DFT results

| formula | symmetry | method | calculated least direct gap slope with log volume [eV] | hydrostatic bulk modulus [GPa] | experiment |
|---|---|---|---|---|---|
| V2O5 | P21/c | r2SCAN+rVV10 | -1.00 | 33.1 | V2O5 (Pmmn): bulk modulus 50 GPa |
| Sn2SiSe4 | #8 | r2SCAN+rVV10 | 5.65 | 18.9 | - |